First-principles data

r²SCAN predicts that an O atom (bonded to 2 Ga and 1 Zn; 3.71 Å from the defect) at an O vacancy holding one H (charge -1; as H on metal; the missing O was bonded to 1 In, 1 Ga and 1 Zn; nearest metals Ga at 1.9 Å, Zn at 1.9 Å, In at 2.2 Å, In at 3.5 Å and Ga at 3.5 Å) in amorphous indium gallium zinc oxide with an atomic ratio of In:Ga:Zn = 2:1:2 (remark: such values missed their lab check; a learned potential made the glass; it may ionize in a larger cell; metals trap two of the electrons, and in HSE06 such forms are almost never as stable as charge +1) has a quadrupole coupling C_Q of ¹⁷O of 4.14 MHz and a field-gradient asymmetry η of 0.20.
a collision-limit estimate on ωB97M-V//PBE0-D3(BJ) predicts that the gas-phase reaction MoCl3(NMe2)2 → MoCl3(NMe2) + NMe2 (remark: not checked against measurements; unsure, as CCSD(T) disagrees) has a log10 of an upper bound on the high-pressure rate constant in s⁻¹ (200 °C) of 0.4, a log10 of an upper bound on the high-pressure rate constant in s⁻¹ (300 °C) of 3.7 and a log10 of an upper bound on the high-pressure rate constant in s⁻¹ (400 °C) of 6.0.
GGA-PBEsol gives the ledge along [011] on the (100) surface terminated by the Al layer of RuAl in Pm-3m, No. 221 (most stable PBEsol step-edge termination at mid-range chemical potentials (least coordinated atom: Al, CN 6), stoichiometric, without reconstruction, 1 layer high, derived from the (3 -1 1) vicinal face with 6.3 Å terraces, atom considered: Al with CN 13 at cutoff radius 3.09 Å) an outward displacement from the bulk site (normal to the vicinal surface) of -0.05 Å and a mean change in its bond lengths from the bulk of -0.9 %.
r2SCAN+rVV10 gives a thin-film AlN(0001) capacitor (wurtzite phase, VO2-terminated SrVO3(001) electrodes, short-circuited) (8 cation planes thick, cubic perovskite SrVO3 strained to fit the film, abrupt single-domain model, planes counted from the interface that the polarization points away from) (remark: not checked against measurements; an electrode reconstructed) a mean cation Bader charge in cation plane 7 of 2.40 e and a mean cation Bader charge in cation plane 8 of 2.41 e.
LC-ωPBE-D3(BJ)/SMD//B3LYP-D4 with no outer waters gives the reaction [MoO4]²⁻ + HF ⇌ [MoO3F(OH)]²⁻ in aqueous solution (remark: not checked against measurements, and ωB97M-V/SMD's mean absolute error on binding constants is 8.1 log units) a log10 of the equilibrium constant at 25 °C of 1.8.
HSE06 on r2SCAN geometries gives InP (F-43m) with S on 6.25% of the P sites (1.2×10²¹ cm⁻³) (periodic array of neutral dopants, at the undoped r2SCAN+rVV10 lattice, no spin-orbit coupling) (remark: not checked against measurements) a band velocity relative to the undoped band's (corrected for the array's band folding, at the Fermi surface) of 1.01, a spectral weight kept by the unfolded band (at the Fermi surface) of 76 %, a share of the band on S (at the Fermi surface) of 6.2 % and a share of the band on the replaced atom before doping (at the Fermi surface) of 2.7 %.
optB88-vdW on rev-vdW-DF2 geometries gives an ordered monolayer of the sulfonic acid C8H18O3S (R-SO3H → RSO3* + ½ H2, R = octyl) on clean ruthenium (0001) surface (grafting density 3.17 molecules/nm², 1 per simulation cell) (remark: this kind of calculation missed its lab check; such changes were mostly too negative; noisy by about 0.05 eV) a change in work function on coating of -2.45 eV.
rev-vdW-DF2 predicts that the reaction SiF(CH3)3* → SiF(CH3)2* + CH3* on Ir(111) (remark: not checked against measurements) has a reaction energy (each species adsorbed separately) of -0.86 eV.